Calculated properties

At the DFT-r2SCAN level, Au replacing Al (Au_Al) in B3 AlAs (remark: this charge state isn't settled) shows a distance from the Au atom to its nearest neighbour, As (charge 0) of 2.49 Å and a displacement of the Au atom from the lattice site (charge 0) of 0.19 Å.
According to DD-RSH-CAM, Au on Ga's site in CuAu-ordered GaAlAs2 (P-4m2) (an ordered alloy) has a distance from the Au atom to its nearest neighbour, As (charge +1) of 2.48 Å, a displacement of the Au atom from the lattice site (charge +1) of 0.12 Å, a distance from the Au atom to its nearest neighbour, As (charge 0) of 2.49 Å, a displacement of the Au atom from the lattice site (charge 0) of 0.10 Å, a distance from the Au atom to its nearest neighbour, As (charge -1) of 2.51 Å and a displacement of the Au atom from the lattice site (charge -1) of 0.04 Å.